First-principles data

When the (101̄1) surface of Ba₂Pd₃Ag₈Cd₆ (R3̄m) is calculated with RPBE (remark: on (10−11), C next to Pd, O to Ag, Ba and Cd), the energy of CO2's fragments side by side in RPBE is 0.06 eV.
We ran DFT (r2SCAN) on Er2Sn2SiTe (Cmcm) and found that its volume is 25 Å³ per atom.